Simulation summary

With r2SCAN+rVV10 with HSE06 band edges, we obtain for InP (110) (F4̄3m) with a CuCl (110) (F4̄3m) overlayer a valence offset (film less substrate) of 0.352 eV and a conduction offset (film less substrate) of 1.33 eV. In the lab, the interface of SiC with ZrO2 shows a conduction band offset of 1.6 eV (ZrO2's edge is the higher, film, SiC is 4H polytype). Calculations on ZrO₂ (100) (P4₂/nmc) with a SiC (110) (F4̄3m) overlayer with r2SCAN+rVV10 with HSE06 band edges yield a valence offset (film less substrate) of 2.50 eV and a conduction offset (film less substrate) of -0.970 eV. Calculations on the Pd₄Se (100) (P4̄2₁c)/Si (100) (Fd3̄m) interface, coincidence cell 3 with r2SCAN+rVV10 yield a shortest distance across of 2.30 Å and an interface dipole of 0.273 eV. With r2SCAN+rVV10, we obtain for the CaF₂ (111) (Fm3̄m)/TiO₂ (110) (P4₂/mnm) interface a work of separation of 0.957 J/m², a shortest distance across of 1.94 Å and an interface dipole of -0.566 eV. With r2SCAN+rVV10 with HSE06 band edges, we obtain for I4/mmm Na4OI2(001) on P42/mnm SnO2(110) a valence offset (film less substrate) of 2.16 eV and a conduction offset (film less substrate) of 3.03 eV. With r2SCAN+rVV10 with HSE06 band edges, we obtain for Sr (0001) (P6₃/mmc) on a KF (100) (Fm3̄m) substrate (remark: this method failed a lab check: a barrier's change between two metals on one substrate) an electron barrier of 0.519 eV and a hole barrier of 7.88 eV. With r2SCAN+rVV10, we obtain for the C (0001) (P6₃/mmc)/SiSe₂ (110) (Ibam) interface (remark: this method failed a lab check: work of separation) a work of separation of 0.193 J/m². Calculations on the Fe (110) (Im3̄m)/CsS (011) (Immm) interface with r2SCAN+rVV10 (remark: this method failed a lab check: work of separation) yield a work of separation of 1.47 J/m².